formula  case  theory  remark  transition level above valence band of amorphous HfO2 (0/-2) [eV]
single oxygen vacancy with an added NH unit near the amorphous HfO₂/amorphous SiO₂ heterointerface  0.3 Å deep in a-HfO₂, measured from interface 1  TASK  one site in one model; the glass itself may hold the carrier; includes a wider rearrangement of the stack; the same calculation in HSE06 missed its lab check  4.34